Simulation summary

Compound & Method & Remark & Minimum energy thermochemically required for the reaction at 0 K [eV] \\
\hline
the gas-phase ion-pair formation e⁻ + Pt(PF3)4 → Pt(PF3)3⁺ + PF3⁻ + e⁻ & r2SCAN-D4//ωB97X-D3(BJ) & not checked against measurements & 9.85 \\